rev-vdW-DF2 gives the reaction BH3* → BH2* + H* on Mo(110) precovered with 1.7 (CH3)3CN per nm² (1.75 nm² cell) a TS B···H distance (bond cleavage) of 1.80 Å, a magnitude of the TS imaginary frequency with the slab atoms held fixed of 658 1/cm, a q_ads(TS), net Bader charge of -0.90 e and a zero-point energy contribution to the forward activation barrier of -0.10 eV.